Simulation summary

We ran transition-state theory on rev-vdW-DF2 on r2SCAN+rVV10 geometries on one Ne atom on a free-standing trigonal-prismatic (1H) MoS2 monolayer with one missing S in each face at the closest possible spacing (remark: not checked against measurements; bonds of the sheet break open; assumes that the spin changes freely; rough, by a factor of ten or more; no tunnelling) and found that its per-pore rate of crossing the membrane barrier as log₁₀(r/s⁻¹), from the free gas at 25 °C and 1 bar is -107.1 and its per-pore rate of crossing the membrane barrier as log₁₀(r/s⁻¹), from the free gas at 400 °C and 1 bar is -44.0.

When a single Ne atom on a freestanding 1H-MoSe2 monolayer with one Se vacancy in the top surface is calculated with transition-state theory on RPBE-D3(0) on r2SCAN+rVV10 geometries (remark: not checked against measurements; bonds of the sheet break open; new bonds form within the sheet; rough, by a factor of ten or more; no tunnelling), the per-pore rate of crossing the membrane barrier as log₁₀(r/s⁻¹), from the free gas at 25 °C and 1 bar is -109.0 and the per-pore rate of crossing the membrane barrier as log₁₀(r/s⁻¹), from the free gas at 400 °C and 1 bar is -44.8.